First-principles data

According to r²SCAN, the (100) surface of BaMgPtGe2 [I-4m2] (6.6 Å film) has a DOS near E<sub>F</sub> (about ±0.2 eV) of 0.533 states/eV per atom.

At the GGA-PBEsol level, a (1 0 0)-oriented MnNi<sub>4</sub>Ge surface [C2/m, monoclinic] (film 3.7 angstroms in thickness) (remark: doubtful) shows a DOS near E<sub>F</sub> (about ±0.2 eV) of 0.865 states/eV per atom.

At the HSE03+SOC level, a (1 0 0)-oriented Ti<sub>2</sub>TaGe<sub>2</sub> surface [P4/mbm, tetragonal] (film 13.5 angstroms in thickness) shows a DOS near E<sub>F</sub> (about ±0.2 eV) of 0.600 states/eV per atom.

According to r²SCAN, the (100) surface of Hf4AlP [I422] (13.1 Å film) has a DOS near E<sub>F</sub> (about ±0.2 eV) of 0.519 states/eV per atom.

According to optB88-vdW, the (11-20) surface of CaLa2Ir [R-3m] (8.3 Å film) has a DOS near E<sub>F</sub> (about ±0.2 eV) of 1.031 states/eV per atom.

According to HISS, a (1 0 0)-oriented Nb<sub>2</sub>PdSi<sub>2</sub> surface [P4/mbm, tetragonal] (film 12.8 angstroms in thickness) has a DOS near E<sub>F</sub> (about ±0.2 eV) of 0.403 states/eV per atom.

At the HSE level, a (10-10)-oriented VRu<sub>3</sub> surface [P6<sub>3</sub>/mmc, hexagonal] (film 14.0 angstroms in thickness) shows a DOS near E<sub>F</sub> (about ±0.2 eV) of 0.860 states/eV per atom.

According to HSE, the (010) surface of TaNb2Mo3 [Amm2] (4.8 Å film) has a DOS near E<sub>F</sub> (about ±0.2 eV) of 0.533 states/eV per atom.

At the rev-vdW-DF2 level, a (0 0 1)-oriented LaPd<sub>4</sub>Sn<sub>2</sub> surface [P4<sub>2</sub>/mnm, tetragonal] (film 8.5 angstroms in thickness) shows a DOS near E<sub>F</sub> (about ±0.2 eV) of 0.709 states/eV per atom.

According to r²SCAN, a (100) film of ScPd<sub>2</sub>Cu (~10 Å slab cut parallel to {110} of the tetragonal parent structure, with Au occupying the outermost Cu sites) has a DOS near E<sub>F</sub> (about ±0.2 eV) of 0.411 states/eV per atom.

At the GGA-PBEsol level, a (0 1 0)-oriented MnAl<sub>2</sub> surface [Fddd, orthorhombic] (film 3.9 angstroms in thickness) shows a DOS near E<sub>F</sub> (about ±0.2 eV) of 0.979 states/eV per atom, a DOS spin polarization near E<sub>F</sub> of -51.26 % and a maximum spin magnetic moment on a single atom of 2.589 μB.

According to TM, a (1 0 0)-oriented MgMo<sub>2</sub>Si<sub>2</sub> surface [P4/mbm, tetragonal] (film 6.6 angstroms in thickness) has a DOS near E<sub>F</sub> (about ±0.2 eV) of 1.014 states/eV per atom.

According to r²SCAN-L, a (11-20) film of NiSn (around 14 Å in thickness) has a DOS near E<sub>F</sub> (about ±0.2 eV) of 0.552 states/eV per atom.

According to BEEF-vdW, a (0 0 1)-oriented MgAu<sub>6</sub>Zn<sub>5</sub> surface [Immm, orthorhombic] (film 19.7 angstroms in thickness) has a DOS near E<sub>F</sub> (about ±0.2 eV) of 0.273 states/eV per atom.

According to r²SCAN, a (1 1 0)-oriented Sc<sub>5</sub>Co<sub>4</sub>Ga surface [P4/mmm, tetragonal] (film 6.6 angstroms in thickness) has a DOS near E<sub>F</sub> (about ±0.2 eV) of 0.666 states/eV per atom, a DOS spin polarization near E<sub>F</sub> of -16.30 % and a maximum spin magnetic moment on a single atom of 1.493 μB.

According to BEEF-vdW, the (10-10) surface of PtAg5 [P-62m] (8.5 Å film) has a DOS near E<sub>F</sub> (about ±0.2 eV) of 0.312 states/eV per atom.

According to WC, a (1 1 0)-oriented MgTi<sub>2</sub>Mo surface [P4/mmm, tetragonal] (film 6.8 angstroms in thickness) has a DOS near E<sub>F</sub> (about ±0.2 eV) of 1.338 states/eV per atom.

At the HSE level, a (0 1 0)-oriented TiV<sub>3</sub> surface [Cmcm, orthorhombic] (film 8.6 angstroms in thickness) shows a DOS near E<sub>F</sub> (about ±0.2 eV) of 0.836 states/eV per atom.

At the vdW-DF3-opt1 level, a sheet of HfTi<sub>2</sub>Se<sub>6</sub> [P-31m, trigonal] (2-layer stack) shows a DOS near E<sub>F</sub> (about ±0.2 eV) of 0.257 states/eV per atom.

At the r²SCAN level, the (11-20) surface of Sc4Au3In [R-3m] (4.8 Å film) shows a DOS near E<sub>F</sub> (about ±0.2 eV) of 0.991 states/eV per atom.

According to HISS, a sheet of Ti<sub>2</sub>PS<sub>2</sub> [R-3m, rhombohedral] (1 ML) has a DOS near E<sub>F</sub> (about ±0.2 eV) of 0.359 states/eV per atom.

At the r²SCAN level, a (100) film of InSnBi (about 9 Å thick) (remark: doubtful) shows a DOS near E<sub>F</sub> (about ±0.2 eV) of 0.473 states/eV per atom.

According to DFT-LDA, Zr<sub>2</sub>TiVC<sub>4</sub> [R3m, rhombohedral] has a DOS near E<sub>F</sub> (about ±0.2 eV) of 0.329 states/eV per atom.

At the vdW-DF3-opt2 level, Pt<sub>4</sub>AuCu [P4/mmm, tetragonal] shows a DOS near E<sub>F</sub> (about ±0.2 eV) of 1.249 states/eV per atom.